Calculated properties

r2SCAN with HSE06 band edges run on Sr2BiScO6 (space group P21/c), O vacancy, site 4e at 0.25 0.71 0.04, in the growth that favours it most (remark: further charges may be stable) finished: formation energy with Fermi level in mid gap = 1.12 eV
DFT (r2SCAN) run on SmPdSb (space group P63/mmc), (10-10) surface, ending in half a plane of Sm over PdSb finished: outer atoms move out from slab middle (Sm) = -0.53 Å